* ordered CdSn0.5Si0.5As2 (space group I-4): r²SCAN+rVV10 bulk modulus 64 GPa
* Cu9Ge7Mo4Te20 (space group P-1), without spin polarization: r²SCAN+rVV10 density ρ 6.47 g cm⁻³, energy of cohesion 3.60 eV/atom, DOS(EF) 0.138 per eV per atom
* HoAgO2 (space group R-3m): r2SCAN meta-GGA mean atomic volume 16.2 Å³/atom
* YThAu2AlSn (space group P-4m2): HSEsol calculated Eg^dir 0.43 eV, density ρ 9.60 g cm⁻³, decomposition energy (negative if stable) 64 meV/atom